Computed values

Mg$_{5}$CrSi$_{6}$O$_{18}$ [No. 44], pair in the close arrangement; r2SCAN; M$_{tot}$ per cell: 8 μ_B; maximum local spin moment: 3.304 μ_B; pair interaction energy (negative = attractive): 0.005 eV
Zn$_{3}$HgS$_{2}$Se$_{2}$ [No. 5]; PBEsol; mean atomic volume: 22.2 Å^3/atom
Y2GaGe2 [C2/m]; r2SCAN; mean atomic volume: 21.5 Å^3/atom
Ta3Mo [Fm-3m], neutral Mo-on-Ta antisite (next to 4 Mo and 4 Ta), 32-atom cell, Ta-rich; r2SCAN+rVV10 (remark: doubtful: it includes the strain energy of another functional's geometry); formation enthalpy: 0.07 eV
YTa$_{2}$Ni$_{9}$ [No. 166], neutral missing Ta atom (v$_\text{Ta}$), periodic cell with 36 atoms; PBEsol; density of states within about 0.4 eV of the Fermi energy: 1.071 states/eV per atom
TiPt$_{5}$P [No. 123]; mBEEF; calculated band gap: 0.00 eV
Y$_{10}$Ga$_{3}$Bi$_{3}$ [No. 189]; SOGGA11; density of states within about 0.4 eV of the Fermi energy: 0.711 states/eV per atom
Cd$_{3}$Zn$_{3}$S$_{4}$Te$_{2}$ [No. 8], neutral missing Cd atom (v$_\text{Cd}$) (site 3 of 3), 36-atom supercell, referenced to the pure elements; r2SCAN; formation enthalpy: 3.34 eV
CsVSe3 [C2221], neutral Cs vacancy, 40-atom cell; r2SCAN; calculated energy separation between the highest filled and lowest empty states: 0.000 eV
Sc$_{2}$GeS [No. 166], As-on-S substitution (As$_\text{S}$), 1/7 substitution; LDA (remark: doubtful: it includes the strain energy of another functional's geometry); substitution energy E$_{sub}$: 1.66 eV
Nb$_{2}$Si [No. 140], (100) surface plane, film 6.1 angstroms in thickness; r2SCAN; density of states within about 0.2 eV of the Fermi energy: 1.460 states/eV per atom
Ti$_{2}$IrSi$_{2}$ [No. 127], Co-on-Ir substitution (Co$_\text{Ir}$), 1/8 substitution; PBEsol; substitution energy E$_{sub}$: 0.67 eV
NiAgCu$_{5}$ [No. 160], (11$\bar{2}$0) surface plane, film 3.9 angstroms in thickness; PBEsol; work function φ: 4.52 eV
MnRh$_{4}$AuGa$_{2}$ [No. 123], neutral missing Mn atom (v$_\text{Mn}$), periodic cell with 32 atoms; PBEsol; density of states within about 0.4 eV of the Fermi energy: 0.866 states/eV per atom; spin polarisation near the Fermi level: 16.41 %; M$_{tot}$ per cell: 7.991 μ_B; maximum local spin moment: 2.796 μ_B
CaMoO4 [C2/c], Sc substituting for Mo, 1 in 4; r2SCAN+rVV10; substitution energy E$_{sub}$: 4.19 eV
Bi$_{2}$Se$_{3}$O$_{10}$ [No. 15], In-on-Bi substitution (In$_\text{Bi}$), 1/4 substitution; HSE12; calculated max. energy gap near E$_{F}$: 5.020 eV; calculated energy separation between the highest filled and lowest empty states: 5.020 eV
RuCrO₄(100) surface [Cmmm, no. 65], 12.6 Å film; r2SCAN (remark: doubtful); surface energy σ: 1.16 J/m^2
Hf$_{3}$Te$_{2}$ [No. 139], Bi-on-Hf substitution (Bi$_\text{Hf}$) (13-fold site), 1/15 substitution; r2SCAN+D3(BJ); density of states within about 0.4 eV of the Fermi energy: 0.497 states/eV per atom
Cu6SnO8 [Fm-3m]; PBEsol+D3(BJ); density of states within about 0.4 eV of the Fermi energy: 0.439 states/eV per atom
Y$_{4}$SeS$_{7}$ [No. 1]; PBEsol; reciprocal of the direction-averaged inverse hole effective mass: 0.778 m0; isotropic shear modulus μ (Hill approximation): 28.52 GPa; E$_{VRH}$: 75.96 GPa; frequency of the highest optical mode at Γ in the computed cell: 492.1 1/cm; formation energy referenced to the C2/m phases of YS$_{2}$ and YSe$_{2}$: 11.61 meV/atom; Hill-averaged Poisson ratio: 0.332
Sr$_{2}$SiO$_{4}$ [No. 11]; PBEsol; electron effective mass m*: 0.44 m0
Ca$_{8}$Rh [No. 225], (111) surface plane, film 6.4 angstroms in thickness; HISS (remark: doubtful: it includes the strain energy of another functional's geometry); surface energy σ: 0.38 J/m^2
Sn$_{2}$WMo$_{2}$S$_{10}$ [No. 1]; HSE06; calculated max. energy gap near E$_{F}$: 0.755 eV; calculated energy separation between the highest filled and lowest empty states: 0.755 eV
PtTe$_{5}$ [No. 65], (100) surface plane, film 8.2 angstroms in thickness; r2SCAN+SOC; calculated band gap: 0.00 eV
PdCu$_{5}$Zn$_{6}$ [No. 65], (010) surface plane, film 17.2 angstroms in thickness; PBEsol; work function φ: 4.56 eV
Cu3Au-type Pt$_{3}$Sn, Lu-on-Sn substitution (Lu$_\text{Sn}$), 1/8 substitution; r2SCAN; unit-cell parameter a: 4.028 Å; average nearest-neighbor distance at the 12-coordinate dopant site: 2.854 Å; relative change in mean atomic volume: 0.241 %
V2MoMn [F-43m], (110) surface, 10.4 Å film; WC; work function φ: 4.36 eV
ZrTiPt$_{2}$Si$_{2}$ [No. 26], Zn-on-Pt substitution (Zn$_\text{Pt}$) (next to 2 Pt, 4 Si, 4 Ti and 2 Zr), 1/8 substitution; LDA; density of states within about 0.4 eV of the Fermi energy: 0.463 states/eV per atom
AuAg$_{4}$Sn [No. 38]; MACE-MPA-0 (machine-learned potential); formation energy from the elements: -0.01 eV/atom
NbO$_{2}$ [No. 63]; r2SCAN; density of states within about 0.4 eV of the Fermi energy: 0.420 states/eV per atom
BiGa$_{2}$AlN$_{4}$ [No. 40]; MACE-MPA-0 (machine-learned potential); formation energy from the elements: -0.34 eV/atom
LiRaFeF$_{6}$ [No. 149], neutral native Ra interstitial (Ra$_\text{i}$), periodic cell with 27 atoms; r2SCAN; maximum host-atom displacement Δr$_{max}$: 0.679 Å